{"formula": "rhombohedral HfNF", "sg": "R-3m", "xc": "r2SCAN+rVV10", "net moment [μB/atom]": 0.00}
{"formula": "tetragonal LiBiZrF8", "sg": "I-4", "xc": "BEEF-vdW", "net moment [μB/atom]": 0.00}
{"formula": "orthorhombic LiMgPd", "sg": "Cmmm", "xc": "DFT (r2SCAN)", "net moment [μB/atom]": 0.00}
{"formula": "monoclinic Y2NiSi2", "sg": "C2/m", "xc": "DFT (r2SCAN)", "remark": "the magnetic order is undecided", "net moment [μB/atom]": 0.13}
{"formula": "Ir2Ga9", "sg": "Pc", "xc": "DFT (r2SCAN)", "net moment [μB/atom]": 0.00}
{"formula": "Na3ErCl6", "sg": "Fddd", "xc": "r2SCAN+rVV10", "remark": "4f moments left out", "net moment [μB/atom]": 0.00}
{"formula": "monoclinic Tl2Ca3O6", "sg": "C2/m", "xc": "DFT (r2SCAN)", "net moment [μB/atom]": 0.00}
{"formula": "ThCr2Si2-type BaRu2As2", "sg": "I4/mmm", "xc": "DFT (PBE)", "net moment [μB/atom]": 0.00}
{"formula": "tetragonal Ba2YAgSi2", "sg": "P-4m2", "xc": "r2SCAN+rVV10", "net moment [μB/atom]": 0.00}
{"formula": "rhombohedral LiMgI3", "sg": "R-3", "xc": "r2SCAN+rVV10", "net moment [μB/atom]": 0.00}
{"formula": "cubic KPd3H", "sg": "Pm-3m", "xc": "r2SCAN+rVV10", "net moment [μB/atom]": 0.00}
{"formula": "rhombohedral RbTl(BF4)2", "sg": "R-3m", "xc": "DFT (r2SCAN)", "net moment [μB/atom]": 0.00}